{"formula": "a-InGaO (In:Ga = 1:5)", "case": "O atom (neighbours Ga at 1.81 Å (which has 4 O), In at 2.18 Å (6 O), In at 2.32 Å (5 O); 3.13 Å from the defect) at an O vacancy holding one H (charge -1; as H on metal; the missing O was bonded to 1 In and 2 Ga; nearest metals Ga at 1.7 Å, In at 1.9 Å, Ga at 2.1 Å, Ga at 3.1 Å and Ga at 3.6 Å)", "xc": "HSE06 on r2SCAN geometries", "remark": "such values missed their lab check; a learned potential made the glass; metals trap two of the electrons, and in HSE06 such forms are almost never as stable as charge +1", "¹⁷O NMR quadrupolar coupling parameter C_Q [MHz]": -3.93, "η_Q": 0.65}
{"formula": "Si0.5Ge0.5(100)-(2×1), with one Cl on each dimer atom", "case": "surface Si atom (bonded to 3 Ge, and to F of the adsorbate; 3.3 Å below the adsorbate-free surface's top heavy atom) beside reacted ClF3 (split into Cl (on Si) and 3 × F (on Si)), coverage 0.82 per nm²", "xc": "r2SCAN on r2SCAN+rVV10 geometries", "remark": "one random arrangement of the alloy; other products may be lower", "Bader charge on Si in the ground state [e]": 1.14, "final-state Bader charge of Si, including the core-hole charge [e]": 0.40}
{"formula": "gaseous Lu(OH)", "case": "name: hydroxolutetium", "xc": "binary-encounter-Bethe (BEB) theory on G0W0 levels//ωB97X-D3(BJ)", "remark": "not checked against measurements", "total ionization cross section at an incident electron energy of 8 eV [Å²]": 0.726, "total ionization cross section at an incident electron energy of 10 eV [Å²]": 1.64, "total ionization cross section at an incident electron energy of 12 eV [Å²]": 2.39, "total ionization cross section at an incident electron energy of 15 eV [Å²]": 3.51, "total ionization cross section at an incident electron energy of 20 eV [Å²]": 4.86, "total ionization cross section at an incident electron energy of 30 eV [Å²]": 6.31}
{"formula": "AlH(iPr-amd) adsorbed on Al/Cu-terminated η2-CuAl(001) (axes b < c < a)", "case": "iPr-amd: N,N'-diisopropylacetamidinate", "xc": "r2SCAN+rVV10//rev-vdW-DF2", "remark": "the same calculation in rev-vdW-DF2 missed its lab check", "reaction energy to form it from solid aluminum and gaseous CH4, NH3 and H2 [eV]": 5.04}